C2H4 on the (101) face of low-cristobalite SiO2 bearing 4.9 single silanol groups per nm², molecularly adsorbed at 0.61 per nm² by RPBE-D3//r2SCAN+rVV10 (remark: the same calculation in r2SCAN+rVV10 missed its lab check) => binding energy to the surface (negative if bound) -0.33 eV
acetylacetone (enol) adsorbed on Si(100)-(2×1), with one H on each dimer atom, molecularly adsorbed at 0.85 per nm² by RPA@PBEsol//r2SCAN+rVV10 (remark: not checked against measurements; at best metastable, as a reacted form is lower in r2SCAN+rVV10) => binding energy to the surface (negative if bound) -0.32 eV
MoO2Cl2 adsorbed on Ru(0001), with a full layer of H in fcc hollows, coverage 0.99 per nm², intact by rev-vdW-DF2 (remark: not checked against measurements) => binding energy to the surface (negative if bound) -0.38 eV
adsorbed MoO2Cl2 on clean GaN(10-10), molecularly adsorbed at 1.01 per nm² by r2SCAN+rVV10 (remark: not checked against measurements; partly dissociated, with a bond stretched by over 18%; at best metastable, as a reacted form is lower in r2SCAN+rVV10) => binding energy to the surface (negative if bound) -3.07 eV